Task: estimate the GGA-PBEsol result for the solute Mo on the (0001) surface of Ru (P63/mmc) (unreconstructed, with the A step (close-packed, with a square microfacet), on the vicinal (01-19) surface with terraces 10.5 Å wide on average, between A and B steps in turn, one Mo per 8.1 Å of step, with Mo as an adatom on the terrace, in an fcc hollow) (remark: not checked against measurements; on a coarse k-mesh).
Answer: energy relative to the most stable adatom site on the terrace 0.48 eV